DFT results

| crystal | method | remark | Δ_rE for separately adsorbed species [eV] |
|---|---|---|---|
| surface reaction CNH_ads → NH_ads + C_ads over Rh(111) | r2SCAN+rVV10//rev-vdW-DF2 | not checked against measurements; the slab's lower magnetic state isn't used | -0.54 |